PBEsol on r2SCAN geometries gives one impact of a neutral 25 eV Ar atom on p(2×2) buckled-dimer model of the bare Si0.5Ge0.5(100) surface (incident along the normal, aimed at a point 0.1 Å from the middle of the widest gap between the top atoms, on a line that passes 0.51 Å from Ge 2.9 Å below the top and 1.52 Å from Ge 4.3 Å below the top, slab at 0 K) (remark: not checked against measurements; one trajectory, not a mean; too near zero to tell its sign) a reaction energy for initial slab + free projectile → relaxed slab + outgoing species at rest of -0.02 eV.
r2SCAN predicts that one impact of a neutral 5 eV F atom on rearranged form of amorphous SiO2 with F (incident along the normal, aimed at a point 0.1 Å from the highest Si atom, on a line that passes 0.89 Å from F 0.8 Å above the top and 0.10 Å from Si 0.4 Å below the top, slab at 0 K) (remark: not checked against measurements; one trajectory, not a mean; a learned potential made the glass) has a lasting energy change (of the relaxed slab holding the F and whatever left it, at rest, over the untouched slab and the free projectile) of -1.25 eV.
r2SCAN gives one impact of a neutral 75 eV Ar atom on clean Si(100)-p(2×2) with buckled dimers (impact along the surface normal, target point offset 0.1 Å from the highest Si, lateral distances 0.10 Å to top Si and 1.82 Å to subsurface Si (1.4 Å deep), substrate temperature 0 K) (remark: not checked against measurements; one trajectory, not a mean) a reaction energy for initial slab + free projectile → relaxed slab + outgoing species at rest of 9.04 eV.
r2SCAN+rVV10 on r2SCAN geometries predicts that one impact of a neutral 15 eV Ar atom on HfO2(-111) (monoclinic, fluorinated, 18.3 F/nm²) (incident along the normal, on a line that passes 1.14 Å from F 1.0 Å above the top and 1.30 Å from Hf 0.5 Å below the top, slab at 0 K) (remark: not checked against measurements; one trajectory, not a mean; too near zero to tell its sign) has a reaction energy for initial slab + free projectile → relaxed slab + outgoing species at rest of 0.02 eV.
PBEsol on r2SCAN geometries gives one impact of a neutral 25 eV Ar atom on rearranged amorphous Si3N4 with NH2 and NH groups (incident along the normal, aimed at a point 0.1 Å from the highest Si atom, on a line that passes 0.60 Å from H 0.7 Å above the top and 0.66 Å from N at the top, slab at 0 K) (remark: not checked against measurements; a longer run might end differently; one trajectory, not a mean; a learned potential made the glass) a reaction energy for initial slab + free projectile → relaxed slab + outgoing species at rest of 3.13 eV.
RPBE on r2SCAN geometries predicts that one impact of a neutral 50 eV Ar atom on bare (111) face of Cu (incident along the normal, on a line that passes 0.71 Å from Cu at the top and 1.90 Å from Cu at the top, slab at 0 K) (remark: not checked against measurements; one trajectory, not a mean) has a reaction energy for initial slab + free projectile → relaxed slab + outgoing species at rest of 1.13 eV.